Calculated properties

compound & case & method & remark & result \\
\hline
the reaction HCOOH* → HCOO* + H* on Rh(111) precovered with 1.9 (MeCp) per nm² & 1.57 nm² cell & r2SCAN+rVV10//rev-vdW-DF2 & the same calculation in rev-vdW-DF2 missed its lab check on clean surfaces' barriers; the slab's lower magnetic state isn't used & activation energy from the adsorbed reactant 0.17 eV; reverse activation barrier from the separately adsorbed products 1.16 eV \\
the reaction Mo(CH2CHCHCH2)(CH2CHCCH2)* → Mo(CH2CHCHCH2)* + CH2CHCCH2* on Mo(110) precovered with 8.0 O per nm² & 1.12 nm² cell & rev-vdW-DF2 & this method missed its lab check on clean surfaces' barriers; the layer rearranges into a higher form than its reference, and a lower one may exist; DFT didn't follow the whole path & activation energy from the adsorbed reactant 1.25 eV; reverse activation barrier from the separately adsorbed products 1.21 eV \\
elementary step CHC* → CH* + C* over Ir(111) in the presence of 5.8 preadsorbed N* per nm² & periodic surface cell of 1.03 square nanometres & RPBE//rev-vdW-DF2 & the layer rearranges into a higher form than its reference, and a lower one may exist & activation energy from the adsorbed reactant 1.37 eV \\